Calculated properties

| Formula | System | Theory | Remark | Result |
|---|---|---|---|---|
| bare InP(110) | Cl atom (in Cl3Hf; bonded to Hf; Cl-Hf 2.34 Å; one of 2 alike) of the adsorbed product of the step HfCl4 → HfCl3* + Cl*, coverage 0.68 per nm² | HSE06 ΔSCF on r²SCAN+rVV10 geometries | its lab check passed, but had no case like this; the product may have lower forms | core-level Cl 2p3/2 binding energy (from the vacuum level of the adsorbate-free surface, calibrated to one measured line) 204.85 eV |
| TiN(100) (clean surface) | Cl atom (bonded to Ti of the surface) of reacted SiCl4 (split into Cl3Si (on Ti) and Cl (on Ti)), adsorbate coverage of 0.86 per nm² | PBEsol ΔSCF on r²SCAN+rVV10 geometries | its lab check passed, but had no case like this; other products may be lower | core-level Cl 2p3/2 binding energy (from the Fermi level, calibrated to one measured line) 197.93 eV |
| clean wurtzite ZnO(101̄0) | Cl atom (in ClMoO2; bonded to Mo, and to Zn of the surface) of the adsorbed product of the step MoO2Cl2 → MoO2Cl* + Cl*, adsorbate coverage of 0.75 per nm² | HSE06 ΔSCF on r²SCAN+rVV10 geometries | its lab check passed, but had no case like this; the product may have lower forms | core-level Cl 2p3/2 binding energy (from the vacuum level of the adsorbate-free surface, calibrated to one measured line) 204.41 eV |
| bare Cu(111) | Cl atom (in Al2Cl5; bonded to 2 Al) of reacted Al2Cl6 (split into Al2Cl5 (on Cu) and Cl (on Cu)), coverage 1.14 per nm² | PBEsol ΔSCF on r²SCAN+rVV10 geometries | its lab check passed, but had no case like this; other products may be lower | core-level Cl 2p3/2 binding energy (from the Fermi level, calibrated to one measured line) 199.74 eV |